WC predicts that the (001) surface of Ca2BN2F (Pnma) (14.9 Å film) has an ionization energy of 4.4 eV. PBEsol gives the (110) surface of YbAu2 (I4/mmm, #139) (5.2 Å thick layer) a work function of 3.3 eV. DD-r²SCANH predicts that V_O^0 (next to 1 Na and 3 Zn) in KNaZn3O4 (Cm, #8) (periodic cell with 27 atoms) has a computed widest gap near the Fermi level of 3.942 eV and a computed gap between filled and empty levels of 3.942 eV. r²SCAN predicts that the (110) surface of ZrCuGa (F-43m, #216) (10.5 Å thick layer) has a work function of 4.0 eV. HSE06 predicts that a (110) film of Fe2CuAl3 (about 8 Å thick) has a net magnetic moment of 0.8 μB/atom. vdW-DF-cx predicts that a neutral V vacancy in perovskite KVF3 (Pm-3m) (40-atom cell) (remark: not the ground state) has a net spin moment of the cell of 19 μB and a largest spin moment on one atom of 2.564 μB. r²SCAN predicts that the (11-20) surface of Ti2GaC (R-3m, #166) (4.6 Å thick layer) has a work function of 3.7 eV. PET-MAD-S 1.6 (machine-learned potential) predicts that Ta_Sc in ScCo3B2 (P6/mmm, #191) (1 out of 6) has a substitution energy of 0.7 eV. rMS-RPBEl gives Zn_N in CuBC4N4 (P-43m, #215) (1 out of 16) (remark: doubtful: it includes the strain energy of another functional's geometry) a substitution energy of 4.7 eV. HSE06 gives a (010)-cut slab of MoPt2Si2Ge (thickness: approx. 9 Å, indexing: ordered cell, substitution: V for outermost Si) a density of states within about 0.2 eV of the Fermi level of 0.413 states/eV per atom. TM gives V_C^0 in Mo5Ge3C (P6_3/mcm, #193) (periodic cell with 36 atoms) a density of states within about 0.4 eV of the Fermi level of 0.811 states/eV per atom. PBEsol gives Cu2NiAsS4 (I-42m, #121) a density of states within about 0.2 eV of the Fermi level of 0.521 states/eV per atom, a shear modulus (Hill average) of 26.81 GPa, a Young's modulus (Hill average) of 72.96 GPa, an elastic constant C11 of 113.3 GPa, an elastic constant C12 of 74.60 GPa and an elastic constant C13 of 74.74 GPa. optB88-vdW gives the (010) surface of BaCuCrTe3 (P2_1/m, #11) (8.4 Å thick layer) a largest spin moment on one atom of 3.445 μB. MACE-MPA-0 (machine-learned potential) gives Zn3Cd3SeSTe4 (Cm) an elastic Debye temperature of 185.6 K. r²SCAN predicts that Lu_Cr (14-fold site) in A15 Cr (dopant: Lu, 6.25%) has a lattice constant a of 4.601 Å, a mean distance from the doped site to its 14 nearest neighbours of 2.759 Å and a change in volume per atom of 6.223 %. r²SCAN gives Ni_Rh in RhPtCu6 (P4/mmm, #123) (1 out of 4) a lattice constant a of 3.661 Å, a lattice constant c of 7.285 Å, a mean distance from the doped site to its 12 nearest neighbours of 2.539 Å and a change in volume per atom of -0.913 %. DD-r²SCANH gives Pd_Bi in rhombohedral double perovskite Ba2BiTaO6 (1 out of 4) (remark: doubtful) a net spin moment of the cell of 1.001 μB. HSE06+D3(BJ) gives V_S^0 (site 1 of 5) in SnPt4S10 (C2/m, #12) (30-atom simulation cell, with respect to the elemental phases) (remark: doubtful: it includes the strain energy of another functional's geometry) a formation energy of 2.7 eV. LDA predicts that In_Ga in Ga2Te5 (I4/m, #87) (1 out of 8) (remark: doubtful: it includes the strain energy of another functional's geometry) has a substitution energy of 0.1 eV. HSE06 gives MgCd5S2Te4 (Cm) a lattice constant a of 4.452 Å, a lattice constant b of 7.741 Å and a lattice constant c of 11.82 Å. r²SCAN predicts that a neutral native vanadium interstitial in V4AgTe8 (I-4m2, #119) (periodic cell with 26 atoms) has a density of states within about 0.4 eV of the Fermi level of 0.541 states/eV per atom, a spin polarisation near the Fermi level of 55.70 %, a net spin moment of the cell of 17.2 μB and a largest spin moment on one atom of 2.520 μB. r²SCAN predicts that the (010) surface of Si2GeN4 (P2_1/m, #11) (4.4 Å thick layer) has an ionization energy of 6.1 eV. r²SCAN gives Te_S (site 2 of 2) in Ag2B2S3Se (C2, #5) (1 out of 12) a lattice constant a of 10.12 Å, a lattice constant b of 5.582 Å, a lattice constant c of 5.685 Å, a mean distance from the doped site to its 2 nearest neighbours of 2.270 Å and a change in volume per atom of 2.757 %. SOGGA predicts that the (100) surface of Sc3CAs (Cmcm, #63) (7.1 Å thick layer) (remark: doubtful: it includes the strain energy of another functional's geometry) has a surface energy of 1.8 J/m2.